First-principles data

- Bi4Se3Te3 [#5]: DFT (PBEsol) average Bi-site bond length (6 nearest neighbors) 3.112 Å
- Au2AgBi [#187], keeping the Au2AgSn lattice: DFT (PBEsol) average Bi-site bond length (6 nearest neighbors) 2.819 Å
- BiSb3Se2Te4 [Pm]: PBE+D3(BJ) average Bi-site bond length (6 nearest neighbors) 3.048 Å
- BiNbTe5 [#6]: DFT (PBE) average Bi-site bond length (6 nearest neighbors) 3.191 Å